r²SCAN on HSE06 geometries gives a chromium interstitial defect neighboring substitutional gallium ($\mathrm{Cr_{i}}$–$\mathrm{Ga_{Si}}$) in diamond cubic Si (charge +1, spin 2, about Cs symmetry, nucleus: Si with 4 Si at 2.33 to 2.41 Å and 1 Cr at 2.54 Å, 2.54 Å from the atom with the most spin) a net spin on the atom (in its Voronoi cell) of 0.068 electrons.

DD-PBE0 on HSE06 geometries gives an oxygen vacancy neighboring lanthanum at the hafnium position (VO–LaHf) in ferroelectric orthorhombic HfO$_2$ (charge 0, spin 1/2, on the O site with 3 Hf at a mean 2.10 Å, about C1 symmetry, nucleus: La with 7 O at 2.30 to 2.82 Å, part of the defect, 3.68 Å from the atom with the most spin) (remark: the electron may be partly the host's own) a net spin on the atom (in its Voronoi cell) of 0.205 electrons.

HSE06 gives lanthanum at the hafnium position neighboring fluorine at the oxygen position (LaHf–FO) in ordered Hf$_{0.5}$Zr$_{0.5}$O$_2$ (Pc) (polar orthorhombic phase, Hf and Zr in alternate (001) planes, charge -1, spin 1/2, on the O site with 1 Hf and 2 Zr at a mean 2.11 Å, about C1 symmetry, nucleus: Zr with 7 O at 2.07 to 2.21 Å, 3.31 Å from the atom with the most spin) a net spin on the atom (in its Voronoi cell) of 0.091 electrons, a net s spin on the atom (in its PAW sphere) of 0.005 electrons, a net d spin on the atom (in its PAW sphere) of 0.063 electrons and a net f spin on the atom (in its PAW sphere) of 0.001 electrons.

r²SCAN on HSE06 geometries predicts that phosphorus at the silicon position (PSi) in zircon (ZrSiO$_4$) (charge -2, spin 1/2, about C1 symmetry, nucleus: Si with 4 O at 1.66 to 1.74 Å and 1 P at 2.45 Å, 2.45 Å from the atom with the most spin) (remark: this charge is never the stable one) has a net spin on the atom (in its Voronoi cell) of 0.034 electrons.

r²SCAN on HSE06 geometries gives a hydrogen interstitial defect neighboring a carbon-on-silicon antisite ($\mathrm{H_{i}}$–$\mathrm{C_{Si}}$) in 3C-SiC (3C polytype, charge 0, spin 1/2, about C3v symmetry, nucleus: C with 1 C at 1.57 Å and 3 Si at 1.90 to 1.95 Å, 1.57 Å from the atom with the most spin, mean of 3 alike) a net spin on the atom (in its Voronoi cell) of 0.010 electrons.

r²SCAN on HSE06 geometries predicts that Si on Zr's site next to a vacancy of O in monoclinic ZrO2 (P21/c) (charge +1, spin 1/2, on the O site with 3 Zr at a mean 2.09 Å, about C1 symmetry, nucleus: Si with 4 O at 1.66 to 1.70 Å, part of the defect, 3.36 Å from the atom with the most spin) (remark: this charge is never the stable one) has a net spin on the atom (in its Voronoi cell) of 0.009 electrons.

r²SCAN on HSE06 geometries predicts that zinc at the lanthanum position (ZnLa) in hexagonal La$_2$O$_3$ (charge -2, spin 1/2, about Cs symmetry, nucleus: La with 7 O at 2.38 to 2.74 Å, 5.51 Å from the atom with the most spin, mean of 2 alike) (remark: this charge is never the stable one) has a net spin on the atom (in its Voronoi cell) of 0.004 electrons.

r²SCAN on HSE06 geometries gives an indium vacancy neighboring selenium at the phosphorus position (VIn–SeP) in zincblende InP (F-43m) (charge -1, spin 1/2, about Cs symmetry, nucleus: Se with 3 In at 2.64 to 2.66 Å, part of the defect, 4.17 Å from the atom with the most spin) a net spin on the atom (in its Voronoi cell) of 0.004 electrons.

PBEsol on HSE06 geometries gives iridium at the tin position (IrSn) in rutile SnO$_2$ (P4$_2$/mnm) (charge +1, spin 1, about D2h symmetry, nucleus: Sn with 6 O at 2.06 to 2.07 Å, 4.77 Å from the atom with the most spin, mean of 4 alike) a net spin on the atom (in its Voronoi cell) of 0.000 electrons.